Within r2SCAN, bromine at the tellurium position in Li8N2Te in #109 (1 in every 4 substituted) is found to have an a of 7.162 angstrom, a unit-cell parameter c of 10.34 angstrom, an average nearest-neighbor distance at the 12-coordinate dopant site of 3.025 angstrom and a ΔV_atom/V_atom of 1.332 %.

Within rVV10, Si substituting for Ga in GaI2 in C2/m (1 in 8) is found to have an a of 11.19 angstrom, a cell length b of 8.334 angstrom, a unit-cell parameter c of 5.299 angstrom, an average nearest-neighbor distance at the 4-coordinate dopant site of 2.491 angstrom and a ΔV_atom/V_atom of 0.083 %.

Experiment gives Tl3PO4 (P63) a = 8.355, c = 5.112 Å (hexagonal). Within HSE06, Tl3PO4 in #173 is found to have an a of 8.808 angstrom, a unit-cell parameter c of 5.132 angstrom, a crystallographic density Dx of 6.821 g/cm³, a mean nearest-neighbour distance of 1.907 angstrom and an avg. distance from P to its 4 NNs of 1.544 angstrom.

Within r2SCAN, bismuth at the tin position (site 6 of 6) in Si7GeSn6 in #44 (1 in every 12 substituted) is found to have an a of 4.238 angstrom, a cell length b of 4.213 angstrom, a unit-cell parameter c of 41.59 angstrom, an average nearest-neighbor distance at the 4-coordinate dopant site of 2.707 angstrom and a ΔV_atom/V_atom of 1.066 %.